{"compound": "half-Heusler NiMnAs", "system": "(110) slab, thickness t = 8.0 Å", "method": "DFT-PBE", "surface energy per unit area [J m⁻²]": 1.28}
{"compound": "hexagonal MnTe (manganese telluride)", "space_group": "P63/mmc", "system": "(11-20) slab, thickness t = 6.3 Å", "method": "DFT-PBE", "remark": "not the ground state", "N(E) within ~0.4 eV of EF [states/eV per atom]": 0.669, "spin polarization P close to the Fermi level [%]": -7.12, "maximum site-projected spin moment [μ_B]": 3.863}
{"compound": "6H-zinc sulfide", "space_group": "P63mc", "system": "(10-10) slab, thickness t = 7.8 Å", "method": "HSE06@PBE", "calculated bandgap energy [eV]": 1.99, "expt.": "bulk ZnS (6H, P63mc): band gap 3.84 eV"}
{"compound": "tetragonal ordered Hf0.5Zr0.5C", "space_group": "P4/mmm", "system": "(110) slab, thickness t = 9.3 Å", "method": "DFT-PBEsol", "remark": "doubtful: the k-mesh, or the interpolation on it, may be too coarse", "N(E) within ~0.2 eV of EF [states/eV per atom]": 0.155}
{"compound": "B1 hafnium nitride", "method": "DFT (LDA)", "N(E) within ~0.2 eV of EF [states/eV per atom]": 0.295, "average electron speed at the Fermi level [10⁵ m/s]": 11.16}
{"compound": "InGa3Sb4", "space_group": "Pmm2", "method": "DFT-PBE", "remark": "doubtful", "Debye temperature derived from elastic moduli [K]": 220.0}
{"compound": "tetragonal ordered Zr0.5Ti0.5N", "space_group": "P4/mmm", "system": "neutral Ti monovacancy, pure-element reservoirs, 32-atom supercell", "method": "DFT (LDA)", "remark": "doubtful: it includes the strain energy of another functional's geometry", "formation energy [eV]": 3.46}
{"compound": "normal spinel zinc orthostannate", "method": "DFT-PBE", "cell length a [Å]": 8.756, "expt.": "a = 8.7 Å (spinel, inverse spinel)"}
{"compound": "In4PAs2Sb", "space_group": "Pmm2", "method": "MACE-MPA-0 (machine-learned potential)", "isotropic shear modulus μ (Hill approximation) [GPa]": 20.17, "Hill-averaged Young's modulus [GPa]": 53.44, "VRH Poisson's ratio": 0.325, "calculated Vickers hardness (empirical relation) [GPa]": 3.045, "longitudinal wave velocity of the polycrystalline aggregate [km/s]": 3.858, "polycrystalline transverse sound velocity [km/s]": 1.965}
{"compound": "monoclinic Li2CS2O", "space_group": "Cc", "method": "DFT-PBE", "remark": "doubtful: it includes the strain energy of another functional's geometry", "mixing energy relative to Li2CO3 and Li2CS3 in the C2/c structure [meV per atom]": 46.45}
{"compound": "CsRbClI", "space_group": "R3m", "system": "(11-20) surface, 7.7 Å film", "method": "vdW-DF-cx", "ionization potential [eV]": 4.78}
{"compound": "tetragonal Al5Ni3", "space_group": "P4/mmm", "method": "DFT-PBEsol", "N(E) within ~0.4 eV of EF [states/eV per atom]": 0.312, "isotropic shear modulus μ (Hill approximation) [GPa]": 54.08, "Hill-averaged Young's modulus [GPa]": 143.9, "elastic modulus C11 [GPa]": 226.2, "elastic modulus C12 [GPa]": 71.57, "elastic modulus C13 [GPa]": 131.2}